pyrite-type Bi2Pt in Pa-3, no. 205 by PBE → ΔEf -0.23 eV atom⁻¹
KNi2Se2 in I4/mmm, no. 139 by PBEsol → ΔEf -0.54 eV atom⁻¹
ordered CuI0.75Br0.25 in P-43m, no. 215 by PET-MAD-S 1.6 (machine-learned potential) → ΔEf -0.33 eV atom⁻¹
ordered AlTe0.5Se0.5 in R3m, no. 160 by r2SCAN+D3(BJ) (remark: doubtful: it includes the strain energy of another functional's geometry) → ΔEf -0.58 eV atom⁻¹
CaGe2MgSi2 in R3m, no. 160 by r2SCAN (remark: doubtful: it includes the strain energy of another functional's geometry) → ΔEf -0.21 eV atom⁻¹
Pd3Zn in P63/mmc by PBEsol (remark: doubtful: it includes the strain energy of another functional's geometry) → ΔEf -0.28 eV atom⁻¹
BNb2P in P63/mmc, no. 194 by PET-MAD-S 1.6 (machine-learned potential) → ΔEf -0.97 eV atom⁻¹
AuS2Sb in P4mm, no. 99, sheet, 1 layer by PET-MAD-S 1.6 (machine-learned potential) (remark: doubtful: it includes the strain energy of another functional's geometry) → ΔEf 0.13 eV atom⁻¹